{"formula": "palmierite-type K2SrS2O8", "xc": "r²SCAN+rVV10", "magnetic moment per atom [μB/atom]": 0.00}
{"formula": "Sr2Ir3Zn intermetallic", "sg": "P63/mmc, #194", "xc": "r2SCAN", "formation energy per atom [eV atom⁻¹]": -0.30}